DFT results

Crystal & System & Functional & Remark & Shift of the vacuum level by the adsorbate (relative to the adsorbate-free surface) [eV] \\
\hline
hydroxylated m-ZrO$_2$($\bar{1}$11) at a bridging OH coverage of 4.5 nm⁻² & intact adsorbed Si2Cl6, surface coverage 0.75 nm⁻² & r2SCAN on r2SCAN+rVV10 geometries & partly dissociated, with a bond stretched by over 18%; a bond of the surface opens & 1.15 \\
pristine (0001) facet of α-phase Al$_2$O$_3$ & reacted SiCl2 (split into Si (on O) and 2 × Cl (on Al)), surface coverage 0.73 nm⁻² & r2SCAN on r2SCAN+rVV10 geometries & other products may be lower & 1.53 \\
α-cristobalite SiO$_2$(101) surface with 2.4 OSi(CH3)3 and 2.4 OH groups per nm² & intact adsorbed N2H4, surface coverage 0.61 nm⁻² & r2SCAN on r2SCAN+rVV10 geometries & one of several forms of this termination & -0.03 \\
OH-terminated m-HfO$_2$($\bar{1}$11) (terminal OH: 2.3 nm⁻², bridging OH: 2.3 nm⁻²) & adsorbed product of the step O-H* + W(NtBu)2(NMe2)2 → O-W(NtBu)2(NMe2)* + HNMe2, surface coverage 0.76 nm⁻² & r2SCAN on r2SCAN+rVV10 geometries & the product may have lower forms & -0.68 \\
hydroxylated anatase TiO2(001), with 4.7 terminal OH per nm² & intact adsorbed NH3, coverage 0.78 per nm² & r2SCAN on r2SCAN+rVV10 geometries & the real surface's full reconstruction is left out; at best metastable, as a reacted form is lower & -0.55 \\
hydroxylated hexagonal La$_2$O$_3$(0001) surface at a coverage of 10.0 OH nm⁻² & reacted ClF3 (split into ClF2 (on La) and F (on La)), surface coverage 0.83 nm⁻² & r2SCAN on r2SCAN+rVV10 geometries & one of several forms of this termination; the surface is metastable, as it has a lower form; other products may be lower & 1.30 \\
bare Ge(100), with buckled dimers (p(2×2)) & intact adsorbed SiH3(NiPr2), coverage 0.78 per nm² & r2SCAN on r2SCAN+rVV10 geometries & - & -0.83 \\